{"formula": "W-site Ti in amorphous WSi2", "case": "mean value over the sites sampled", "xc": "r²SCAN", "remark": "not checked against measurements; a learned potential made the glass; sites were chosen for an easy hop of the host's atom", "binding energy of the solute–V_W pair at neighbouring sites (positive = bound) [eV]": -0.23, "vacancy-mediated migration barrier into an adjacent W vacancy [eV]": 1.27, "vacancy-mechanism activation energy referenced to W self-diffusion, ΔE_m − E_b with E_b positive for attraction [eV]": -0.86}
{"formula": "antipolar orthorhombic (Pbca) HfO2 with Pb on 6.25% of the cation sites and compensating vacancies on 3.12% of the O sites", "case": "stress-free, one quasi-random Hf30Pb2O62 cell", "xc": "HSE06 on r2SCAN+rVV10 geometries", "remark": "not checked against measurements", "computed band gap E_g (counting any defect levels) [eV]": 4.14}
{"formula": "Si–Ge bond breaking mediated by two HF in the SiGe model compound Si(GeH3)(OH)2-GeH3 in water", "case": "associative reaction path, 1 M etchant as a preformed complex, 3 added explicit waters", "xc": "LC-ωPBE-D3(BJ)/SMD//B3LYP-D4", "remark": "this method missed its lab check", "Gibbs free energy of the product complex relative to the separated reactants at 25 °C [kJ mol⁻¹]": -85.3}
{"formula": "gas-phase reaction Ge(OMe)4 → Ge(OMe)3 + OMe", "xc": "a collision-limit estimate on ωB97M(2)//PBE0-D3(BJ)", "remark": "not checked against measurements", "log10 of the upper-bound first-order rate constant (s⁻¹) in the high-pressure limit at 200 °C": -22.9, "log10 of the upper-bound first-order rate constant (s⁻¹) in the high-pressure limit at 300 °C": -15.5, "log10 of the upper-bound first-order rate constant (s⁻¹) in the high-pressure limit at 400 °C": -10.3}